DFT results

compound  functional  net atomic charge of Mo in the product from Hirshfeld population analysis [e]  net atomic charge of Si in the product from Hirshfeld population analysis [e]
gas-phase addition MoOCl4 + SiH3N(CH3)2 → Mo(N(CH3)2)(SiH3O)Cl4  ωB97X-V  0.79  0.40